DFT results

Formula & Symmetry & System & Functional & Density of electronic states g(E) within roughly 0.4 eV on either side of the Fermi level [states/eV per atom] \\
\hline
Y₂Pt₄Al₃Sn & C222, #21 & Co_Pt center (site 1 of 3), 1 in every 12 substituted & HSE & 0.329 \\
RuCoAl₂ & P4mm, #99 & Au_Co center (site 3 of 3), 1 in every 12 substituted & r²SCAN & 0.500 \\
Sc₃CAs & Cmcm, #63 & La_Sc center (14-fold site), 8.33% La substitution & HSE & 0.572 \\
Hf₂Mo₃Ge₄ & P2₁/c, #14 & Ga_Ge center (next to 1 Ge, 3 Hf and 5 Mo), 1 in every 16 substituted & GGA-PBEsol & 0.611 \\